hydroxylated monoclinic HfO2(001) surface (7.6 bridging OH/nm²), F atom (bonded to C; F-C 1.32 Å; one of 2 alike) of intact adsorbed hexafluoroacetylacetone (enol), θ = 0.95 nm⁻²; HSE06 ΔSCF on r²SCAN+rVV10 geometries (remark: not checked against measurements; at best metastable, as a reacted form is lower); core-level F 1s binding-energy shift (relative to F bonded to C in gaseous Hhfac, F-C 1.35 Å): -0.80 eV
a shorted capacitor of polar (Pca21) HfO2 (001) between O-ended RuO2(100) electrodes, 8 cation planes thick, rutile RuO2 strained to fit the film, abrupt single-domain model, polarization counted from cubic fluorite, polarized from bottom to top, with one O moved from the film's outermost layer into the electrode at the bottom interface, one per 79 Å², neutral cell; r²SCAN+rVV10 (remark: not checked against measurements; an electrode reconstructed); ΔN_e (Bader, defect to bottom electrode's own atoms): 0.00; Bader electron transfer ΔN (defect → top-electrode atoms): 0.08; Bader charge of the displaced O: -0.66 e; penetration of the moved O beyond the electrode's first metal layer: 1.99 Å
Ru(0001) with one hcp-bound O atom per four top-layer Ru atoms (2×2 periodicity), C atom (bonded to H and 2 C, and to Ru of the surface; one of 2 alike) of intact adsorbed Pt(MeCp)Me3, θ = 0.99 nm⁻²; r²SCAN ΔSCF on r²SCAN+rVV10 geometries (remark: its lab check passed, but had no case like this; partly dissociated, with a bond stretched by over 18%); C 1s binding energy (referenced to the Fermi level, calibrated to one measured line): 283.37 eV
beta-Si3N4, phosphorus at the silicon position adjacent to germanium at the silicon position, charge 0, spin 1/2, about C1 symmetry, nucleus: N with 1 P at 1.57 Å, 1 Si at 1.72 Å and 1 Ge at 2.02 Å, 2.02 Å from the atom with the most spin; HSE06 (remark: this charge is never the stable one); smallest-magnitude principal value of the ¹⁴N hyperfine tensor: 113 MHz; intermediate-magnitude principal value of the ¹⁴N hyperfine tensor: 113 MHz; largest-magnitude principal value of the ¹⁴N hyperfine tensor: 129 MHz; core-polarization contribution to the ¹⁴N isotropic hyperfine coupling constant: -3.04 MHz